Simulation summary

r2SCAN+D4 gives BN9 (R3) a volumetric mass density of 1.39 g/cc and a signed distance to the hull of all other phases (positive above) of 725 meV/atom.